Relaxed structures from a DFT study of the aqueous cleavage of the Si-O bond of Si(OSiH3)2(OH)-OSiH3 (a cluster model of SiO2) by H3PO4 with H3O⁺; 3 further explicit waters, its parts already together

They can include metastable forms and fragments. Learned potentials proposed many of the starting structures.

An intermediate (22 H, 12 O, 1 P and 4 Si atoms, charge +1, singlet), relaxed in B3LYP-D4 in a continuum of water:
39
pbc="F F F"
O -0.293 1.788 -1.515
Si -0.596 0.796 0.142
O -1.402 -0.3 -0.798
Si -2.599 -0.224 -1.95
O -1.234 2.215 0.651
Si -2.104 2.768 1.944
O -0.841 -0.045 1.617
Si -1.78 -1.36 1.966
O 1.085 0.602 0.154
P 2.219 -0.27 0.742
O 2.712 0.261 2.085
O 3.416 -0.196 -0.233
O 1.725 -1.729 0.92
O 1.226 0.885 -3.397
O 0.876 0.685 3.697
O 0.528 -2.531 -1.22
O 2.678 -1.263 -2.453
H -0.081 2.727 -1.391
H -3.389 -1.468 -1.826
H -1.999 -0.145 -3.301
H -3.456 0.957 -1.7
H -1.243 2.859 3.146
H -3.251 1.871 2.218
H -2.598 4.115 1.582
H -1.289 -2.582 1.29
H -3.191 -1.122 1.576
H -1.703 -1.55 3.434
H 0.115 0.462 3.11
H 1.838 1.574 -3.702
H 3.226 -0.619 -1.151
H 1.799 0.131 -3.121
H 1.265 -2.156 0.114
H 0.336 1.42 -2.229
H 0.85 0.038 4.42
H 1.965 0.441 2.835
H 0.185 -3.437 -1.281
H -0.252 -1.942 -1.211
H 1.959 -1.877 -2.177
H 3.3 -1.778 -2.991

The reactants' complex (22 H, 12 O, 1 P and 4 Si atoms, charge +1, singlet), relaxed in B3LYP-D4 in a continuum of water:
39
pbc="F F F"
O 1.014 0.943 -2.427
Si 0.482 0.418 -0.902
O 0.222 1.808 -0.146
Si -0.246 2.58 1.245
O 1.699 -0.506 -0.432
Si 2.533 -1.204 0.82
O -0.876 -0.429 -1.183
Si -2.464 -0.165 -1.626
O -0.118 -0.283 1.703
P -1.199 -1.11 2.286
O -2.648 -0.739 1.738
O -1.124 -2.643 1.997
O -1.29 -1.012 3.846
O 2.338 -0.582 -3.894
O -0.225 2.673 -3.736
O 0.551 0.439 4.949
O -0.64 -3.2 -0.479
H 0.496 1.68 -2.97
H -1.61 2.177 1.648
H 0.729 2.358 2.333
H -0.259 4.022 0.897
H 2.758 -0.232 1.91
H 1.846 -2.416 1.306
H 3.842 -1.593 0.242
H -3.025 0.938 -0.818
H -3.193 -1.428 -1.398
H -2.495 0.199 -3.062
H -0.608 -2.303 -0.865
H 3.234 -0.244 -4.058
H 1.308 -0.088 5.252
H 1.937 -0.685 -4.773
H -0.554 -0.461 4.283
H 1.574 0.316 -3.063
H -1.171 2.455 -3.786
H -0.186 3.55 -3.319
H 0.915 1.027 4.266
H -0.92 -2.898 1.03
H 0.247 -3.569 -0.613
H -2.872 0.207 1.799
